Computed values

We ran r²SCAN+rVV10 on ordered CdSe0.25S0.75(210) (space group P-43m) and found that its surface energy γ is 0.76 J/m^2. When SrPtSi(201) (space group P2_13) is calculated with r²SCAN+rVV10, the surface energy γ is 1.33 J/m^2. When garnet-type Sr3Sc2Ge3O12(110) is calculated with r2SCAN, the surface energy γ is 1.42 J/m^2. When Fe6AlB2(110) (space group Immm) is calculated with r2SCAN, the surface energy γ is 2.30 J/m^2.